Calculated properties

GGA-PBEsol predicts that the point defect Al_i in Al3Ti (I4/mmm) (D022 structure) (remark: not checked against measurements) has an effective formation energy at 300 °C and exact stoichiometry of 2.33 eV. GGA-PBEsol predicts that an adsorbed Al atom on I4/mmm Al4Ca(112) with Al termination (ideal cut, lowest-energy termination) (remark: not checked against measurements) has a ΔE_f^eff vs. stoichiometric bulk at 300 °C of 0.46 eV. GGA-PBEsol predicts that a single Si atom adsorbed on the (001) surface (Hf/Si termination) of C49-structured HfSi2 (ideal cut) (remark: not checked against measurements; this ideal face wouldn't be stable in equilibrium) has a ΔE_f^eff vs. stoichiometric bulk at 300 °C of -0.52 eV. RPBE gives the point defect v_Si in CaSi (Cmcm) (remark: the same calculation in r2SCAN missed its lab check on diffusion in compounds) an effective formation energy at 300 °C and exact stoichiometry of 1.23 eV.